compound, symmetry, method, result
cubic Sn3SiGe4, "P-43m, #215", r2SCAN meta-GGA, density 5.249 g/cm³; mean distance to the nearest neighbour 2.523 Å; lattice constant a 5.976 Å; mean distance from Si to its 4 nearest neighbours 2.455 Å; mean distance from Sn to its 4 nearest neighbours 2.635 Å
monoclinic VTi2HfO8, "Cm, #8", DFT (PBE), density 4.893 g/cm³; mean distance to the nearest neighbour 1.862 Å; lattice constant a 12.57 Å; lattice constant b 3.829 Å; lattice constant c 6.674 Å; β of the conventional cell 106.8 °
monoclinic Al3GaPSb2As, "Pm, #6", r2SCAN meta-GGA, density 4.116 g/cm³; mean distance to the nearest neighbour 2.474 Å; lattice constant a 6.809 Å; lattice constant b 4.134 Å; lattice constant c 7.167 Å; β of the conventional cell 90.06 °
monoclinic TiZrNbHfO8, "Pm, #6", DFT (PBEsol), density 6.836 g/cm³; mean distance to the nearest neighbour 2.023 Å; lattice constant a 5.312 Å; lattice constant b 3.357 Å; lattice constant c 7.613 Å; β of the conventional cell 105.5 °